First-principles data

Calculations on Sc2Sn2O7 (021) (Pmmn) with r2SCAN+rVV10 yield an ionization potential of 6.80 eV.
With DFT-r2SCAN, we obtain for LuWO4 (11-1) (P2/c) an ionization potential of 4.15 eV.
Calculations on the (100) surface of cristobalite-type BPO4 (I-4) with DFT-r2SCAN yield an ionization potential of 9.24 eV.
Calculations on stannite-type Cu2ZnSnSe4 (001) with r2SCAN+rVV10 yield an ionization potential of 4.92 eV.